compound	symmetry	case	theory	remark	result
Zn–S bond cleavage in Zn(OH)(H2O)2-SH (a cluster model of ZnS) by OH⁻ in aqueous solution	-	with 3 extra water molecules treated explicitly, 1 mol L⁻¹ etchant, via hydrolysis	ωB97M-V/SMD//B3LYP-D4	this method missed its lab check; the metal has fewer neighbors than in many solids, so may react far more easily than its film; the metal may hold too few waters; ωB97M-V's barriers on metals are below measured ones	electronic part (gas phase) of the Gibbs activation barrier at 25 °C 120.0 kJ/mol; contribution of implicit solvation to the free energy of activation at 25 °C -59.4 kJ/mol; ZPE contribution to ΔG‡ at 25 °C -3.2 kJ/mol; ΔH‡_thermal (25 °C, excl. ZPE) -1.3 kJ/mol; activation entropy term −TΔS‡ at 25 °C 2.9 kJ/mol
clean (0001) surface of β-Si3N4	-	C atom (bonded to H, N and 2 C; one of 2 alike) of intact adsorbed SiH3(NiPr2), coverage = 0.67/nm2	HSE06 ΔSCF on r²SCAN+rVV10 geometries	not checked against measurements; the surface is metastable, as it has a lower form; at best metastable, as a reacted form is lower	core-level C 1s binding-energy shift (relative to C bonded to H, N and 2 C in gaseous SiH3(NiPr2)) 0.86 eV
gaseous NbF2	-	name: niobium difluoride	binary-encounter-Bethe (BEB) theory on G0W0 levels//ωB97X-D3(BJ)	not checked against measurements	total electron impact ionisation cross-section at 70 eV 7.44 Å²; total electron impact ionisation cross-section at 100 eV 7.53 Å²; total electron impact ionisation cross-section at 200 eV 6.44 Å²; total electron impact ionisation cross-section at 500 eV 4.05 Å²; total electron impact ionisation cross-section at 1000 eV 2.53 Å²
IrCl(CO)3 adsorbed on Si-terminated IrSi(011) (b < a < c) precovered with 7.6 I nm⁻²	-	in-plane cell area 1.57 nm²	optB88-vdW//rev-vdW-DF2	the same calculation in rev-vdW-DF2 missed its lab check on clean surfaces	adsorption energy (negative values indicate binding) -0.75 eV
AlN	-	Al-site Pt, charge +1, spin 1, about C3v symmetry, nucleus: Al with 4 N at 1.88 to 1.90 Å, 5.39 Å from the atom with the most spin, mean of 3 alike	HSE06	the isotropic part lacks core polarization	isotropic ²⁷Al HFCC -0.34 MHz; ²⁷Al dipolar hyperfine coupling b (A_∥ = a_iso + 2b) 0.17 MHz
amorphous Al2O3 on amorphous InGaZnO4	-	O atom (bonded to 2 Zn at 1.97 to 2.05 Å and 2 In at 2.15 to 2.30 Å; 2.7 Å from the defect's centre; 6.9 Å into the amorphous InGaZnO4 from the interface) at an O vacancy with added F (charge +1; 6.0 Å into the amorphous InGaZnO4 from the interface) in a stack	r²SCAN ΔSCF on HSE06 geometries	atoms' shifts narrowly missed their lab check; one small model of the interface; includes a wider rearrangement of the stack	O 1s binding energy shift with respect to the same atom without the defect 0.47 eV
Ni(111) (one adatom)	-	reaction Ni* + PF3(g) → Ni(PF3)(g) at the added Ni atom (originally bonded to 3 Ni), surface area of 1.30 nm² per cell	rev-vdW-DF2//r²SCAN+rVV10	not checked against measurements	net reaction energy per atom removed 1.64 eV
monoclinic ZrO2(001) with a bridging hydroxyl coverage of 7.5 OH/nm²	-	reaction O-H* + AlCl3 → O-AlCl2* + HCl (first ligand exchange), A = 1.07 nm² per surface cell	HSE06-D3(BJ)//r²SCAN+rVV10	not checked against measurements	adsorption energy before reaction (negative if bound) -3.01 eV; ΔE_rxn from the separated reactants to the separated products -2.10 eV; reaction energy at the most stable site found, from separated reactants to separated products -2.57 eV; reaction energy ΔE, separated reactants → adsorbed products (before desorption) -2.62 eV; energy required to desorb the gaseous product 0.53 eV
gaseous Ni(PF3)2	-	name: bis(trifluorophosphine)nickel	G0W0@ωB97X-D3(BJ)//ωB97X-D3(BJ)	not checked against measurements	vertical ionization energy from occupied level 13 (counted from the HOMO, degenerate levels as one) 38.2 eV; vertical ionization energy from occupied level 14 (counted from the HOMO, degenerate levels as one) 39.7 eV
non-crystalline Al2O3 carrying 7.2 fluorine atoms per nm² of surface	-	F atom (bonded to C; one of 2 alike) of intact adsorbed CF2, coverage = 0.90/nm2	r²SCAN ΔSCF on r²SCAN+rVV10 geometries	not checked against measurements; one small patch, and a learned potential made the glass; the surface is metastable, as it has a lower form; at best metastable, as a reacted form is lower; less sure, as electrons probably drifted into a level that the hole pulls down	F 1s XPS chemical shift referenced to the F atom bonded to C in the free CF2 molecule 0.79 eV; final-state term of ΔBE(F 1s) vs. gas-phase CF2 (reference F bonded to C) -1.66 eV
a shorted capacitor of polar (Pca21) Hf0.5Zr0.5O2 (001) between Hf(0001) electrodes	-	8 cation planes thick, ordered alloy, hcp Hf strained to fit the film, abrupt single-domain model, polarization counted from cubic fluorite	r²SCAN+rVV10	this method missed its lab check; the electrode is strained by up to 5.1%; includes any change in the interface's bonding	electron barrier change ΔΦ_n upon polarization switching (away from the electrode minus toward it) -0.56 eV; effective screening length of the metal–ferroelectric interface -0.041 angstrom
RuCl2(CO)3* → RuCl2(CO)2* + CO* on RuAl(100) with Al termination and a C2H5 precoverage of 3.7 per nm²	-	in-plane cell area 1.07 nm²	harmonic transition-state theory on rev-vdW-DF2	this method missed its lab check on clean surfaces' barriers; the layer rearranges into a higher form than its reference, and a lower one may exist; may be too fast, as any rise to the separated fragments isn't counted	base-10 logarithm of the forward reaction rate constant in s⁻¹ at 200 °C 2.7; base-10 logarithm of the forward reaction rate constant in s⁻¹ at 300 °C 4.2; base-10 logarithm of the forward reaction rate constant in s⁻¹ at 400 °C 5.3
cubic Au	Fm-3m, No. 225	Os on Au's site at the 1/2⟨110⟩ 60° dislocation, Burgers vector b = 1/2⟨110⟩, ξ = ⟨110⟩, glide on (111), linear defect density of 1 per 8.7 Å	PBEsol	-	shortest bond length of Os at the dislocation core 2.73 angstrom; Loewdin partial charge of the osmium atom at the dislocation core -0.28 e; separation between the most favourable binding site and the centre of the dislocation core 5.8 angstrom; ΔV/V (Voronoi) of its most favorable site in the clean core -1.2 %
hexagonal NbSi2	P6_222, No. 180	interstitial Mn diffusion	RPBE on r²SCAN geometries	not checked against measurements	diffusion barrier along [001] 1.86 eV; 3D migration barrier 2.15 eV; solution energy at the highest saddle point, relative to bulk Mn 3.70 eV
gaseous SiS2	-	name: silicon disulfide	G0W0@ωB97X-D3(BJ)//ωB97X-D3(BJ)	not checked against measurements	vertical ionization energy from occupied level 5 (counted from the HOMO, degenerate levels as one) 22.0 eV; vertical ionization energy from occupied level 6 (counted from the HOMO, degenerate levels as one) 23.1 eV
α-cristobalite SiO2(101) with a single-silanol density of 4.9 nm⁻²	-	band of the antisymmetric C-H stretch of CH3 bonded to N (the lower in wavenumber of 2 such; 5 modes per cell) at the reacting site after the step La-O-H* + Hf(NMe2)4 → La-O-Hf(NMe2)3* + HNMe2 (earlier: LaCp3 binds at O-H and loses Cp as CpH, then H2O replaces the grafted group's Cp with OH, releasing CpH (twice)), in-plane cell area of 1.6 nm²	rev-vdW-DF2	not checked against measurements; other bonds also changed, which the equation doesn't show; the product may have lower forms	I_IR per cell (E ⊥ surface) 61 km/mol
Si/Ti-terminated (0001) face of Ti5Si3 with one zirconium atom substituted at a top-layer silicon site	-	-	r²SCAN+rVV10 on rescaled rev-vdW-DF2 geometries	the same calculation in rev-vdW-DF2 missed its lab check on pure metals; the slab may have a lower magnetic state	Zr-for-Si substitution energy vs. solid zirconium and silicon 2.75 eV; E_seg (vs. equivalent site 5.1 Å deep, negative when this site is preferred) -1.43 eV
monoclinic HfO2	P21/c	Ca on Hf's site next to Ti on Hf's site, charge -1, spin 1/2, about C1 symmetry, nucleus: O with 3 Hf at 2.05 to 2.13 Å, 2.73 Å from the atom with the most spin	DD-PBE0 on HSE06 geometries	this charge is never the stable one; the sign means little, as η is near 1	¹⁷O C_Q 0.68 MHz
decomposition of surface-bound CF3CO to surface-bound CF2CO and fluorine adatom on Rh(100)	-	-	harmonic transition-state theory on rev-vdW-DF2	this method missed its lab check on barriers	base-10 logarithm of the forward reaction rate constant in s⁻¹ at 200 °C 1.3; base-10 logarithm of the forward reaction rate constant in s⁻¹ at 300 °C 3.3; base-10 logarithm of the forward reaction rate constant in s⁻¹ at 400 °C 4.8; log10 of the reverse rate constant in s⁻¹ at 300 °C, per site at unit coverages 2.8
the reaction Si3H8* → SiH3SiH2SiH2* + H* on Ni/Si-terminated NiSi(111) precovered with 6.9 Cl per nm²	-	1.16 nm² cell	harmonic transition-state theory on rev-vdW-DF2	this method missed its lab check on clean surfaces' barriers; the layer rearranges into a higher form than its reference, and a lower one may exist	log10 of the reverse rate constant in s⁻¹ at 300 °C, per site at unit coverages 9.4
As vacancy near the heterointerface of In0.5Al0.5As grown pseudomorphically on In0.5Ga0.5As(001)	-	depth in In0.5Al0.5As = 5.1 Å relative to interface 1, first-shell neighbours 2×Al, 2×In	HSE06	one site in one model	net spin moment, q = -1 0.00 μ_B; minimum Al-In distance across the vacancy (q = -1) 2.93 angstrom
amorphous InGaZnO_x (In/Ga/Zn molar ratio 4/1/1)	-	O atom (bonded to 4 In at 2.01 to 2.55 Å), quenched, defect-free, sample ID 7	LAK on r²SCAN geometries	such values missed their lab check; a learned potential made the glass	¹⁷O quadrupolar coupling constant C_Q 3.43 MHz
GaAs	-	complex of Ga-site Si and Ga-site Cu, defect charge -1, Cs point symmetry	PBEsol at r²SCAN's lattice	-	Si–As separation averaged over 4 neighbours of the defect's silicon atom (64-site supercell, single-k-point sampling) 2.406 angstrom
gas-phase electron–VF5 collision process yielding the VF4⁺ fragment ion, a neutral F atom and 2 free electrons	-	-	CCSD(T)//ωB97X-D3(BJ)	not checked against measurements; some of this molecule's thresholds have a large triples correction	thermochemical onset at 0 K 13.11 eV
cubic AlSc	Pm-3m, No. 221	Ar trapped at a vacancy of Al	r²SCAN+rVV10 on rescaled r²SCAN geometries	not checked against measurements	log10 of the vacancy concentration per host atom required to trap 50% of the Ar at 100 °C -46.6; log10 of the vacancy concentration per host atom required to trap 50% of the Ar at 400 °C -26.4; log10 of the vacancy concentration per host atom required to trap 50% of the Ar at 800 °C -17.0
reaction Mo(CH2CHCH2)Cp(CO)2* → MoCp(CO)2* + CH2CHCH2* on Mo(110) precovered with 4.6 O per nm²	-	in-plane cell area 1.75 nm²	RPBE//rev-vdW-DF2	the clean surface's value is doubtful	coverage-induced shift of the transition-state energy from its clean-surface value, both relative to the gas phase 0.87 eV
cubic Ta	Im-3m, No. 229	B trapped at a vacancy, vacancies in thermal equilibrium, B2H6 and H2 partial pressures of 1 bar each, neglecting compound formation	r²SCAN+rVV10 on rescaled r²SCAN geometries	not checked against measurements; beyond the dilute limit, so only a formal value	log₁₀ c_eq (dissolved B atoms per host atom, T = 800 °C) -0.6
gaseous Sb(SiH3)3	-	name: tris(silyl)antimony	G0W0@ωB97X-D3(BJ)//ωB97X-D3(BJ)	not checked against measurements	vertical ionization energy from occupied level 2 (counted from the HOMO, degenerate levels as one) 9.9 eV; vertical ionization energy from occupied level 3 (counted from the HOMO, degenerate levels as one) 12.4 eV; vertical ionization energy from occupied level 4 (counted from the HOMO, degenerate levels as one) 12.9 eV; vertical ionization energy from occupied level 5 (counted from the HOMO, degenerate levels as one) 13.2 eV; vertical ionization energy from occupied level 6 (counted from the HOMO, degenerate levels as one) 15.9 eV; vertical ionization energy from occupied level 7 (counted from the HOMO, degenerate levels as one) 17.8 eV
Sc-doped tetragonal (P42/nmc) Hf0.5Zr0.5O2 with Sc on 12.5% of cation sites and compensating vacancies on 3.12% of O sites	-	in-plane cell vectors of the polar phase's (111) plane scaled by 0% biaxial strain, own orientation of lowest energy, one special quasi-random Hf14Zr14Sc4O62 cell	r²SCAN+rVV10	this method missed its lab check	total energy relative to the ferroelectric orthorhombic (Pca2_1) film 5.6 meV per formula unit
F-43m phase of SiGe with Be-for-Ge substitution at 6.25% of the Ge positions (doping level 1.5×10²¹ cm⁻³)	-	ordered alloy supercell, periodic charge-neutral doping, pristine r2SCAN lattice constants, SOC not included	TASK on r²SCAN geometries	the same calculation in HSE06 missed its lab check	conductivity effective mass of the undoped host with the same number of holes in the rigid-band model 0.364 m_e; bare plasma frequency ω_p of the pristine host under rigid-band p-type doping to the same carrier density 3.33 eV
diamond(111), with one H on each top C atom, after replacing 1.1 H per nm² by F	-	surface area of 0.88 nm² per cell	r²SCAN+rVV10	this method missed its lab check on level shifts	VBM of the upper half of the slab vs. vacuum -4.13 eV; E_LUMO − E_vac for the upper half of the slab -0.51 eV
amorphous In-Zn oxide (In:Zn = 1:1)	-	O atom (bonded to 1 In and 3 Zn; 3.05 Å from the defect) at interstitial H (charge -1; as H on metal; nearest metals Zn at 1.6 Å, In at 2.0 Å, In at 2.7 Å, Zn at 2.7 Å and Zn at 2.8 Å)	r2SCAN	such values missed their lab check; a learned potential made the glass; usually not the lowest form at this charge; includes a lasting rearrangement of the glass	¹⁷O quadrupolar coupling constant C_Q -1.75 MHz; asymmetry parameter of the nuclear quadrupole interaction 0.40